First-principles data

glassy InGaZnO<sub>4</sub>, O atom (bonded to 1 In, 1 Ga and 2 Zn; 3.44 Å from the defect) at an O vacancy (charge 0; the missing O was bonded to 3 In; nearest metals In at 1.7 Å, In at 1.8 Å, In at 2.1 Å, Zn at 3.1 Å and In at 3.2 Å) by HSE06 on r2SCAN geometries (remark: such values missed their lab check; a learned potential made the glass) -> quadrupole coupling C_Q of ¹⁷O 2.86 MHz
the aqueous conversion of [Cu(NH2OH)(H2O)5]²⁺ (octahedral, doublet, ligand bound by 1 amine N, protonated at O on N) to [Cu(NH2OH)(H2O)4]²⁺ (square pyramidal, doublet, ligand bound by 1 amine N, protonated at O on N), balanced by liquid water; ligand, in any protonation state: hydroxylamine by ωB97M-V/SMD//B3LYP-D4 with no outer waters (remark: not checked against measurements) -> standard Gibbs energy change at 25 °C 7.2 kJ/mol
a single Al adatom at a close-packed step of Mo(110) by transition-state theory on r2SCAN+rVV10 (remark: this method missed its lab check on barriers; the slab's magnetism may be an artefact) -> rate per path of hopping on the terrace (25 °C) 8200 s⁻¹, rate per path of hopping on the terrace (100 °C) 460000 s⁻¹, rate per path of hopping on the terrace (250 °C) 4.6e+07 s⁻¹, rate per path of hopping on the terrace (400 °C) 5.9e+08 s⁻¹
aqueous conversion of [Ti(OH)4(H2O)2] (distorted octahedral, singlet) to [Ti(OH)4] (tetrahedral, singlet), H₂O(l) used to balance the equation by LC-ωPBE-D3(BJ)/SMD//B3LYP-D4 with no outer waters (remark: not checked against measurements) -> standard Gibbs energy change at 25 °C -33.4 kJ/mol
reaction AlH(N(CH3)2)2* → AlH(N(CH3)2)* + N(CH3)2* on Al-terminated Al3Ta(110) by harmonic transition-state theory on optB88-vdW//rev-vdW-DF2 (remark: the same calculation in rev-vdW-DF2 missed its lab check on barriers) -> log10 of the forward rate constant in s⁻¹ (200 °C) 2.3, log10 of the forward rate constant in s⁻¹ (300 °C) 4.2, log10 of the forward rate constant in s⁻¹ (400 °C) 5.6, log10 of the backward rate constant in s⁻¹ (300 °C, per site at unit coverages) 7.6, log10 of the reaction probability per collision from the gas (300 °C) 0.0
interstitial O in amorphous In-Ga-Zn-O with an In:Ga:Zn atomic ratio of 3:2:1, at a site where it rests at charge 0 as a peroxide ion, with O bonded to In at 2.11 Å, In at 2.34 Å, In at 2.56 Å, and O bonded to In at 2.17 Å, In at 2.26 Å, In at 2.31 Å by r2SCAN (remark: a learned potential made the glass; not checked against measurements, and a related check on crystals missed; the RPA puts such levels lower in energy; one site in one model; includes a lasting rearrangement of the glass) -> transition level below conduction band (0/-2) 0.84 eV
gas-phase ion-pair formation e⁻ + EtCOMe → CH3CH2CO⁺ + CH3⁻ + e⁻, parent molecule: 2-butanone by CCSD(T)//ωB97X-D3(BJ) (remark: not checked against measurements) -> thermochemical threshold energy at 0 K 10.26 eV
Ir (space group Fm-3m), freestanding 1.68-nm-diameter nanowire oriented along the [100] direction, 60-atom repeat unit, axial transport at 300 K by RPBE on rescaled r2SCAN geometries (remark: not checked against measurements; the k-mesh may miscount a channel) -> ballistic conductance 23.2 G₀, ballistic conductance per cross-sectional area 0.794 ×10¹⁵ S/m², ratio to the bulk's ballistic conductance per area 0.395, ratio to the bulk's conductivity (at the same constant relaxation time) 0.190
clean copper (111) surface, reaction [C4H9S]* + MoCl5 → Cl* + [C4H9S]MoCl4 at a full inhibitor layer of butanethiol (bound by BuSH → C4H9S* + ½ H2; 6.1 per nm²), less one molecule per cell,, simulation cell cross-section 1.48 nm² by r2SCAN+rVV10 (remark: not checked against measurements; the top may be a constrained point on the way into the layer) -> transition-state energy (relative to the separated reactants) -1.52 eV
Ni2 Si1 (space group Pnma), bound H–vacancy pair, with the vacancy on the Si site,, H coordinated by 5 Ni by r2SCAN -> vibrational energy ħω of H in the fixed host (lowest of three modes) 76 meV, vibrational energy ħω of H in the fixed host (middle of three modes) 100 meV, vibrational energy ħω of H in the fixed host (highest of three modes) 102 meV
Si(100)-(2×1), with one H on each dimer atom, reaction Ru(dmbd)(CO)3 → Ru(dmbd)(CO)2* + CO (Ru(dmbd)(CO)3 = tricarbonyl(2,3-dimethylbutadiene)ruthenium), 1.18 nm² cell, gas at 10 Pa by transition-state theory on rev-vdW-DF2//r2SCAN+rVV10 (remark: not checked against measurements; with estimated vibrations) -> Arrhenius activation energy of desorption of the gaseous product (250 °C) 0.10 eV, log10 of the rate constant of desorption of the gaseous product in s⁻¹ (250 °C) 11.3
amorphous In-Ga-Zn oxide (In:Ga:Zn = 2:3:1), Zn atom (neighbours O at 1.87, 1.93 and 1.99 Å; nearest metal Ga at 3.06 Å; 2.1 Å from the defect) at an O vacancy holding one H (charge 0; as H on metal; the missing O was bonded to 2 Ga and 1 Zn; nearest metals Zn at 2.1 Å, In at 2.1 Å, In at 2.5 Å, Ga at 3.2 Å and Ga at 3.6 Å) by r2SCAN (remark: not checked against measurements; a learned potential made the glass; the isotropic part lacks core polarization; this form is never the stable one in HSE06) -> isotropic ⁶⁷Zn hyperfine coupling 26.3 MHz, principal ⁶⁷Zn hyperfine value (smallest in size) 20.9 MHz, principal ⁶⁷Zn hyperfine value (middle in size) 24.7 MHz, principal ⁶⁷Zn hyperfine value (largest in size) 33.3 MHz
Hf1 O4 Zr1 (space group Pc), C-for-O substitution (C<sub>O</sub>), polar orthorhombic phase, Hf and Zr in alternate (001) planes, charge +3, spin 1/2, on the O site with 2 Hf and 2 Zr at a mean 2.19 Å, about C1 symmetry, nucleus: O with 2 Zr at 2.12 to 2.30 Å and 2 Hf at 2.12 to 2.33 Å, 2.76 Å from the atom with the most spin by PBEsol on HSE06 geometries (remark: the sign means little, as η is near 1) -> quadrupole coupling eQVzz/h of ¹⁷O 0.77 MHz
perovskite CaTiO3 with 1 Sn for Ti in 8 formula units, stress-free, space group P1, pseudocubic axes a ≤ b ≤ c by PBEsol on r2SCAN+rVV10 geometries (remark: not checked against measurements) -> mean Born effective charge of Sn along a 4.95 e, mean Born effective charge of Sn along b 4.94 e, mean Born effective charge of Sn along c 5.02 e, mean Born effective charge of O along a -2.97 e, mean Born effective charge of O along b -2.97 e, mean Born effective charge of O along c -2.95 e
HF-mediated Si–O cleavage of SiF<sub>3</sub>-OGe(OH)<sub>3</sub> in water (cluster model for the oxide of SiGe), extra explicit waters: 3, etchant: 1 M, mechanism: associative by ωB97M-V/C-PCM//B3LYP-D4 (remark: this method missed its lab check) -> Gibbs energy of the third intermediate relative to the separated reactants (adduct, 25 °C) 9.1 kJ/mol, Gibbs energy of the fourth intermediate relative to the separated reactants (adduct, 25 °C) 30.5 kJ/mol, Gibbs energy of the fifth transition state relative to the separated reactants (Si-O breaks, 25 °C) 35.6 kJ/mol, Gibbs energy of the product complex relative to the separated reactants (25 °C) 18.1 kJ/mol
gas-phase ligand exchange CoCp(CO)2 + AlH3 → CoH(CO)2 + AlH2Cp by collision-limit rate theory on r2SCAN-D4//ωB97X-D3(BJ) (remark: not checked against measurements; no saddle was found, and the real rate may be far lower; one step's saddle wasn't found in DFT; needs a change of spin, so may be far slower) -> log10 of an upper bound on the rate constant in cm³ molecule⁻¹ s⁻¹ (100 °C, triplet path, high-pressure limit) -29.2, log10 of an upper bound on the rate constant in cm³ molecule⁻¹ s⁻¹ (200 °C, triplet path, high-pressure limit) -24.2, log10 of an upper bound on the rate constant in cm³ molecule⁻¹ s⁻¹ (300 °C, triplet path, high-pressure limit) -21.0, log10 of an upper bound on the rate constant in cm³ molecule⁻¹ s⁻¹ (400 °C, triplet path, high-pressure limit) -18.7
HfO<sub>2</sub>:Ti (Pca2₁, Ti on 6.25% of cation sites), (111) film with ε<sub>xx</sub> = ε<sub>yy</sub> = +1% in the film plane, one quasirandom Hf<sub>30</sub>Ti<sub>2</sub>O<sub>64</sub> supercell, monodomain, index 1 for the long axis, index 3 for the polarization direction relative to fluorite by r2SCAN (remark: not checked against measurements) -> elastic constant C11 268 GPa, elastic constant C22 385 GPa, elastic constant C33 386 GPa, elastic constant C23 111 GPa, elastic constant C13 60 GPa, elastic constant C12 90 GPa
3R-MoS<sub>2</sub>, Ta-for-Mo substitution (Ta<sub>Mo</sub>) by DD-RSH-CAM (remark: this method missed its lab check) -> highest stable charge 0.00 e, lowest stable charge -1 e
SiO<sub>2</sub> on the (0001) and (000-1) surfaces of 4H-SiC, O vacancy (charge 0; 3.8 Å into the amorphous SiO2 from the interface at the C face (000-1) of 4H-SiC; nearest its centre are Si at 1.4 Å, Si at 1.4 Å and O at 2.4 Å) in a stack by PBEsol on HSE06 geometries (remark: atoms' shifts narrowly missed their lab check; one small model of the interface) -> initial-state O 1s binding-energy shift caused by the defect (mean over 2 atoms 3.4 Å from the defect's centre) 0.00 eV, initial-state Si 2p binding-energy shift caused by the defect (mean over 2 atoms 3.5 Å from the defect's centre) 0.04 eV, initial-state Si 2p binding-energy shift caused by the defect (mean over 2 atoms 3.9 Å from the defect's centre) -0.01 eV, initial-state O 1s binding-energy shift caused by the defect (one atom 4.0 Å from the defect's centre) -0.03 eV
bismuth at the coincidence-lattice interface between the (111) face of Cu and the (0001) face of Ru, substituting on the most open Cu site, one solute atom per 0.72 nm², matched at 13:12 surface cells, rotated by 16.1°, Ru strained by -2.7% and -2.7% by r2SCAN (remark: not checked against measurements; an idealized interface, with no sites tried inside the Ru) -> segregation energy from a substitutional site in bulk Cu (negative if bound) -0.39 eV
the aqueous conversion of [Pd(SO4)(H2O)3] (square planar, singlet, ligand bound by 1 sulfuryl O) to [Pd(SO4)(H2O)2] (square planar, singlet, ligand bound by 2 sulfuryl O), balanced by liquid water; ligand, in any protonation state: sulfate by r2SCAN-D4/SMD//B3LYP-D4 with no outer waters (remark: not checked against measurements) -> standard Gibbs energy change at 25 °C -0.9 kJ/mol
Zn_BV_N centre in freestanding single-layer hexagonal BN by rev-vdW-DF2 (remark: a lower bound, as the guest's own compounds aren't counted; not checked against measurements) -> formation energy when neutral (B-rich, with Zn from hcp Zn) 5.21 eV, formation energy when neutral (N-rich, with Zn from hcp Zn) 5.21 eV
gaseous ZnMe2(SMe2), name: (dimethyl sulfide)dimethylzinc by binary-encounter-Bethe (BEB) theory on Hartree-Fock orbitals with an ωB97M-V threshold (remark: not checked against measurements) -> total electron-impact ionization cross section at 70 eV 18.5 Å², total electron-impact ionization cross section at 100 eV 17.9 Å², total electron-impact ionization cross section at 200 eV 14.3 Å², total electron-impact ionization cross section at 500 eV 8.59 Å², total electron-impact ionization cross section at 1000 eV 5.30 Å²
oxygen vacancy in amorphous In–Zn–O (In:Zn = 1:3) by HISS (remark: a learned potential made the glass; not checked against measurements; some of its traps are shallow in r2SCAN, and may ionise in a larger cell) -> standard deviation over samples of the transition level (+2/0, between each charge's most stable site) 0.21 eV
zinc-blende AlP, H-for-P substitution (H<sub>P</sub>), 1E20 defects/cm3 of charge +2, H relaxes away from the ideal site, phonon scattering by carriers not included by PBEsol (partly with r2SCAN force constants) + T-matrix and Boltzmann transport (remark: the same calculation in r2SCAN missed its lab check on dopants that give free carriers; the defect's scattering is probably a little low) -> mean phonon-defect scattering rate from the force-constant change alone (1 THz) 0.77 ns⁻¹, mean phonon-defect scattering rate from the force-constant change alone (1.5 THz) 5.5 ns⁻¹, mean phonon-defect scattering rate from the force-constant change alone (2 THz) 35 ns⁻¹, mean phonon-defect scattering rate from the force-constant change alone (3 THz) 160 ns⁻¹, mean phonon-defect scattering rate from the force-constant change alone (4 THz) 110 ns⁻¹, mean phonon-defect scattering rate from the force-constant change alone (6 THz) 87 ns⁻¹
amorphous oxide with a metal composition of In:Ga:Zn = 1:3:2, nearest metal to an H on metal at an O vacancy holding one H (charge +1) by LAK ΔSCF on r2SCAN geometries (remark: not checked against measurements; a learned potential made the glass; without the cell's charged background, about 0.2 eV higher per unit of positive charge) -> core-level Ga 2p binding-energy shift (relative to its element's mean in the defect-free film, mean over 14 sites where that is Ga) 0.32 eV, core-level Ga 2p binding-energy shift (relative to its element's mean in the defect-free film, lowest of 14 sites where that is Ga) -0.04 eV, core-level Ga 2p binding-energy shift (relative to its element's mean in the defect-free film, highest of 14 sites where that is Ga) 0.80 eV, core-level Ga 2p binding-energy shift (relative to its element's mean in the defect-free film, mean over the 10 sites where it's bonded to 3 O and 1 H) 0.31 eV, core-level Ga 2p binding-energy shift (relative to its element's mean in the defect-free film, mean over the 4 sites where it's bonded to 4 O and 1 H) 0.36 eV
regular In–O bond near the interface between amorphous InGaZnO<sub>4</sub> and amorphous Al<sub>2</sub>O<sub>3</sub> on top of it, 2.0 Å into the amorphous InGaZnO4 from interface 1, total charge 0, reaction: In-O + H2 → In-H + H-O by r2SCAN+rVV10 (remark: one path at one site in one model; the bonds that change differ from those named; not checked against measurements) -> forward barrier 0.74 eV, reverse barrier 1.30 eV, reaction energy (final less initial state) -0.56 eV
bcc W(100) roughened by a two-layer-high mound of about one monolayer of its own atoms, slab cell with in-plane area A = 161 Å^2 by PBEsol + spin-orbit coupling + Boltzmann transport (remark: the same calculation in r2SCAN missed its lab check; the bare face reconstructs in this cell) -> diffuseness 1 - p of electron scattering (share of drift momentum lost, 0 if specular) 0.823, added resistivity times thickness per surface of a thick film 16.63 μΩ cm nm
one In atom on free-standing pristine monolayer 1T-PtSe2 by r2SCAN+rVV10 (remark: not checked against measurements; a trap on the path costs more to leave) -> barrier to pass through the sheet from where it lands 1.77 eV
first transition state in the aqueous cleavage of the Ge-Si bond of Ge(SiH3)(OH)2-SiH3 (a cluster model of SiGe) by water (helped by F⁻), 3 further explicit waters, etchant at 1 mol/L, associative path; at this point: Ge-O forms and 3 H transfers by B3LYP-D4/C-PCM -> Ge-Si distance (bond to the leaving group) 2.399 Å, magnitude of the imaginary frequency 843 cm-1, Ge-O distance (forming bond) 2.782 Å, angle between the forming bond and the bond to the leaving group 74 degrees
N1 Nb2 (space group P-31m), W hopping between interstitial positions by RPBE on r2SCAN geometries (remark: not checked against measurements; a lower, disordered structure isn't counted; a lower path may be missing) -> migration barrier (within the (001) plane) 1.13 eV, upper bound on the migration barrier (in all three dimensions) 1.28 eV, solution energy at the highest saddle (against bulk W) 8.56 eV
reaction of water with SiH<sub>2</sub>(SiH<sub>3</sub>)-Cl (a cluster model for silicon previously etched with a halogen) that breaks the Si-Cl bond in aqueous solution, in neat water with 3 additional explicit waters, associative route by DLPNO-CCSD(T)/CBS//B3LYP-D4 plus ωB97M-V/SMD solvation (remark: this method missed its lab check; no saddle was found, so a constrained structure stands in for it) -> Gibbs energy of the first transition state relative to the separated reactants (Si-O forms, 25 °C) 25.0 kJ/mol